Calculated properties

| Compound | System | Method | Remark | E$_B$(Zn 2p) − ⟨E$_B$(Zn 2p, defect-free film)⟩ [eV] |
|---|---|---|---|---|
| low-density a-InGaZnO$_4$ model with ρ = 5.53 g·cm⁻³ | Zn atom (neighbours O at 1.88, 1.88, 1.95 and 2.03 Å; nearest metal In at 2.96 Å; 3.88 Å from the defect) at interstitial H (charge +1; as a hydroxyl; nearest metals Zn at 2.4 Å, In at 2.6 Å, In at 2.7 Å, Ga at 2.9 Å and In at 3.4 Å) | LAK ΔSCF on r²SCAN geometries | not checked against measurements; a learned potential made the glass; includes a lasting rearrangement of the glass; without the cell's charged background, about 0.2 eV higher per unit of positive charge | -0.29 |